Computed values

Hg5SSe4 (space group I-4, No. 82) (on the lattice of Cd5SSe4) was studied in vdW-DF-cx, where its calculated electronic band gap equals 0.00 eV.
Within DFT (r2SCAN), RhIrNi2Al4 (space group Pmm2, No. 25) is found to have a calculated electronic band gap of 0.00 eV.
SnGe (space group P4/nmm) was studied in hybrid DFT (HSE06), where its calculated electronic band gap equals 0.00 eV.
Within DD-RSH-CAM, Pb2HfZrO6 (space group R3, No. 146) is found to have a calculated electronic band gap of 4.59 eV.